Simulation summary

amorphous HfO2 with 6.7 OH/nm², reaction O-H* + LaCp3 → O-La(C5H5)2* + CpH (LaCp3 = tris(cyclopentadienyl)lanthanum) at a full inhibitor layer of butanethiol (bound by BuSH + OH* → C4H9S* + H2O; 3.3 per nm²), less one molecule per cell,, lateral cell area 1.19 nm², under 10 Pa of gas by transition-state theory on HSE06-D3(BJ)//r2SCAN+rVV10 (remark: not checked against measurements; one patch of a glass that a learned potential made; with estimated vibrations) → lg(r_net / s⁻¹) per site, competing pathways excluded, T = 150 °C 2.5, lg(r_net / s⁻¹) per site, competing pathways excluded, T = 250 °C 3.8, lg(r_net / s⁻¹) per site, competing pathways excluded, T = 350 °C 3.3